Simulation summary

A surface Zr atom (bonded to 6 O and H; 1.3 Å below the adsorbate-free surface's top heavy atom) beside intact adsorbed trisilylamine on pristine monoclinic ZrO2(-111) (adsorbed at an areal density of 0.75/nm²) was studied in r2SCAN on r2SCAN+rVV10 geometries (remark: at best metastable, as a reacted form is lower), where its Bader charge of Zr (ground state) equals 2.61 e and its Bader charge of Zr (with the core hole, counting its charge) equals 2.62 e.